{"formula": "orthorhombic Hf1 O8 Ti2 Zr1", "sg": "Imm2", "xc": "PET-OMat-S+D3(BJ) (machine-learned potential)", "mixing enthalpy with respect to I41md HfTiO4 and I41md ZrTiO4 [meV per atom]": 0.446}